Relaxed structures from a DFT study of the etch step *Y + *OH + HF(g) + HF(g) → *Y-F + HF(g) + H2O(g) (HF turning OH into H2O, with a second HF as the proton's relay) on hydroxylated bixbyite Y2O3(111), with 3.1 bridging OH per nm²

They can include metastable forms and reference structures, such as a clean host or a free molecule. Learned potentials proposed many of the starting structures, and made any amorphous part.

A slab (F2H14O78Y48), relaxed in r2SCAN+rVV10 with the first 49 atoms held:
142
Lattice="14.9658 0 0 -7.4829 12.9608 0 0 0 27.5" pbc="T T F"
H -1.825 3.313 6.002
H 5.525 9.718 6.001
H -3.696 12.884 6
H 0.259 6.599 6.153
H -1.896 9.438 6.152
H 1.63 9.884 6.155
O -1.912 3.443 6.949
O 5.454 9.577 6.948
O -3.539 12.894 6.947
O 0.044 6.606 7.089
O -1.782 9.615 7.089
O 1.737 9.692 7.09
O 3.625 6.319 7.573
O -3.821 6.657 7.573
O 0.195 12.936 7.573
O 10.947 0.073 7.771
O 9.253 3.141 7.771
O 2.074 3.438 7.77
O 5.58 3.372 7.772
O 7.615 6.438 7.772
O 9.425 9.44 7.77
Y -1.958 5.545 8.085
Y 3.656 8.487 8.086
Y -1.699 11.879 8.085
Y 3.739 2.058 8.239
Y 7.326 2.067 8.162
Y 11.31 2.204 8.24
Y 9.509 5.306 8.162
Y 5.612 5.577 8.162
Y 7.398 8.688 8.24
Y 1.765 5.472 8.426
Y -0.001 8.637 8.361
Y -3.624 8.691 8.426
Y 1.857 11.748 8.427
Y 0.221 2.395 8.503
Y -5.519 11.567 8.505
Y 5.295 11.95 8.504
O 1.839 0.818 8.775
O 13.335 1.179 8.775
O 7.274 10.954 8.776
O 5.481 0.798 9.087
O 11.531 4.343 9.086
O -0.263 4.528 9.118
O 5.435 7.81 9.087
O 3.69 10.464 9.118
O -3.429 10.92 9.118
O -1.657 7.545 9.301
O 1.773 7.75 9.302
O -0.12 10.617 9.302
O 7.573 2.318 10.303
O 5.707 5.244 10.305
O 9.18 5.398 10.308
O 11.039 1.919 10.486
O 3.641 2.451 10.476
O 7.781 8.594 10.485
O 2.046 5.156 10.643
O -4.036 8.606 10.638
O 1.989 12.153 10.639
O 0.223 2.139 10.739
O -5.744 11.685 10.745
O 5.505 12.078 10.739
Y 2.107 0.949 11.111
Y 13.101 1.328 11.143
Y 7.251 10.678 11.128
Y 5.614 1.349 11.187
Y 11.003 4.187 11.194
Y 5.846 7.412 11.178
Y 0.002 4.317 11.328
Y -3.737 10.794 11.321
Y 3.724 10.803 11.316
Y 7.49 4.321 11.356
Y 9.127 1.22 11.473
Y 3.976 4.45 11.486
Y 1.875 7.29 11.531
Y 9.352 7.3 11.49
Y -2.102 7.686 11.533
Y 0.215 10.94 11.532
O -0.227 6.485 11.901
O 1.967 9.521 11.899
O -1.752 9.907 11.904
O 4.029 0.023 11.995
O 12.933 3.444 12.033
O 5.481 9.449 11.987
O 7.183 0.067 12.18
O 11.322 6.189 12.188
O 3.95 6.72 12.186
O 5.79 3.239 12.386
O 9.278 3.391 12.386
O 7.396 6.332 12.39
O 1.668 1.131 13.347
O 13.196 0.81 13.45
O 7.535 11.026 13.432
O 0.288 4.142 13.52
O -4.049 10.648 13.508
O 3.767 11.13 13.521
O 9.525 0.827 13.571
O 3.454 4.318 13.583
O 9.483 7.852 13.585
O 1.638 7.47 13.84
O -1.833 7.807 13.848
O 0.189 10.647 13.843
Y -0.205 6.243 14.143
Y 2.152 9.654 14.129
Y -1.986 10.01 14.147
Y 5.609 9.786 14.162
Y -3.835 12.918 14.222
Y -1.754 3.161 14.254
Y 0.106 0.071 14.365
Y 3.653 6.438 14.431
Y -3.734 6.589 14.426
Y 0.067 12.913 14.419
Y 9.353 3.069 14.542
Y 5.464 3.352 14.539
Y 7.655 6.576 14.541
Y 11.253 0.151 14.567
Y 1.972 3.124 14.585
Y 9.185 9.747 14.587
O 7.353 2.201 14.913
O -2.065 5.205 14.871
O 9.4 5.269 14.92
O 5.715 5.524 14.921
O 3.981 8.586 14.917
O -1.937 12.138 14.873
O 3.836 1.992 15.068
O 11.336 2.31 15.092
O 7.275 8.671 15.071
O 0.005 2.192 15.532
O -5.558 11.974 15.503
O 1.91 5.249 15.695
O -3.896 8.731 15.686
O 1.965 12.002 15.702
O 4.995 11.366 16.031
H -0.213 1.924 16.43
H 5.754 11.815 16.517
H -5.544 12.139 16.457
H 1.805 5.35 16.644
H -3.752 8.773 16.635
H 4.502 10.774 16.61
F 6.879 12.74 16.561
H 1.868 11.918 16.654
H -7.062 12.593 17.603
F -6.278 12.49 18.155

A slab (F2H14O78Y48), relaxed in r2SCAN+rVV10 with the first 49 atoms held:
142
Lattice="14.9658 0 0 -7.4829 12.9608 0 0 0 27.5" pbc="T T F"
H -1.825 3.313 6.002
H 5.525 9.718 6.001
H -3.696 12.884 6
H 0.259 6.599 6.153
H -1.896 9.438 6.152
H 1.63 9.884 6.155
O -1.912 3.443 6.949
O 5.454 9.577 6.948
O -3.539 12.894 6.947
O 0.044 6.606 7.089
O -1.782 9.615 7.089
O 1.737 9.692 7.09
O 3.625 6.319 7.573
O -3.821 6.657 7.573
O 0.195 12.936 7.573
O 10.947 0.073 7.771
O 9.253 3.141 7.771
O 2.074 3.438 7.77
O 5.58 3.372 7.772
O 7.615 6.438 7.772
O 9.425 9.44 7.77
Y -1.958 5.545 8.085
Y 3.656 8.487 8.086
Y -1.699 11.879 8.085
Y 3.739 2.058 8.239
Y 7.326 2.067 8.162
Y 11.31 2.204 8.24
Y 9.509 5.306 8.162
Y 5.612 5.577 8.162
Y 7.398 8.688 8.24
Y 1.765 5.472 8.426
Y -0.001 8.637 8.361
Y -3.624 8.691 8.426
Y 1.857 11.748 8.427
Y 0.221 2.395 8.503
Y -5.519 11.567 8.505
Y 5.295 11.95 8.504
O 1.839 0.818 8.775
O 13.335 1.179 8.775
O 7.274 10.954 8.776
O 5.481 0.798 9.087
O 11.531 4.343 9.086
O -0.263 4.528 9.118
O 5.435 7.81 9.087
O 3.69 10.464 9.118
O -3.429 10.92 9.118
O -1.657 7.545 9.301
O 1.773 7.75 9.302
O -0.12 10.617 9.302
O 7.573 2.318 10.304
O 5.707 5.243 10.305
O 9.18 5.397 10.308
O 11.039 1.919 10.486
O 3.64 2.451 10.476
O 7.781 8.594 10.486
O 2.045 5.156 10.643
O -4.036 8.606 10.637
O 1.989 12.153 10.639
O 0.224 2.14 10.738
O -5.744 11.685 10.745
O 5.505 12.078 10.74
Y 2.107 0.949 11.112
Y 13.101 1.328 11.143
Y 7.25 10.678 11.129
Y 5.614 1.349 11.187
Y 11.003 4.187 11.194
Y 5.846 7.412 11.178
Y 0.002 4.318 11.327
Y -3.737 10.794 11.32
Y 3.724 10.803 11.316
Y 7.489 4.321 11.356
Y 9.126 1.22 11.473
Y 3.975 4.45 11.486
Y 1.875 7.291 11.532
Y 9.352 7.299 11.489
Y -2.102 7.686 11.533
Y 0.215 10.939 11.533
O -0.227 6.487 11.901
O 1.967 9.523 11.899
O -1.753 9.907 11.904
O 4.029 0.023 11.995
O 12.933 3.443 12.034
O 5.482 9.448 11.988
O 7.183 0.067 12.181
O 11.322 6.188 12.187
O 3.949 6.719 12.186
O 5.79 3.239 12.387
O 9.277 3.39 12.386
O 7.396 6.332 12.389
O 1.667 1.13 13.348
O 7.535 11.027 13.433
O 13.198 0.81 13.452
O 0.289 4.143 13.518
O -4.049 10.648 13.507
O 3.769 11.131 13.521
O 9.524 0.826 13.572
O 3.454 4.318 13.582
O 9.483 7.851 13.584
O 1.638 7.471 13.84
O -1.833 7.806 13.847
O 0.188 10.646 13.841
Y -0.205 6.244 14.142
Y 2.153 9.656 14.131
Y -1.987 10.01 14.146
Y 5.609 9.785 14.163
Y -3.835 12.918 14.222
Y -1.754 3.162 14.254
Y 0.107 0.071 14.37
Y 3.652 6.438 14.431
Y -3.734 6.589 14.426
Y 0.067 12.91 14.418
Y 9.352 3.069 14.542
Y 5.463 3.352 14.539
Y 7.655 6.576 14.54
Y 11.255 0.152 14.563
Y 1.971 3.124 14.584
Y 9.186 9.747 14.586
O 7.352 2.2 14.911
O -2.065 5.205 14.871
O 9.4 5.269 14.918
O 5.715 5.524 14.92
O 3.981 8.585 14.916
O -1.938 12.137 14.874
O 3.836 1.992 15.067
O 11.336 2.311 15.091
O 7.275 8.671 15.069
O 0.004 2.194 15.533
O -5.556 11.974 15.501
O 1.91 5.248 15.694
O -3.896 8.732 15.684
O 1.971 11.987 15.699
O 5.004 11.381 16.028
H -0.212 1.922 16.43
H 5.763 11.826 16.518
H -5.537 12.109 16.46
H 1.806 5.348 16.644
H -3.755 8.773 16.634
H 4.497 10.803 16.61
F 6.893 12.742 16.578
H 1.868 11.903 16.651
H -7.061 12.49 17.615
F -6.291 12.315 18.168
